DFT results

According to r2SCAN+rVV10, an Ir substitutional on Mg (Ir_Mg) in ordered Mg0.75Cd0.25Te (P-43m) (ordered alloy) (remark: this charge state isn't settled) has a d_min(Ir–Te), q = +1 of 2.62 angstrom and an iridium displacement from the lattice site in the +1 charge state of 0.02 angstrom.